CsGa7 (R-3m) (-1% uniaxial strain along [0001]) was studied in DFT-r2SCAN, where its density of states within about 0.4 eV of the Fermi level equals 0.169 states/eV per atom, its energy relative to the unstrained cell equals 0.840 meV/atom and its uniaxial stress, positive in tension equals -0.918 GPa.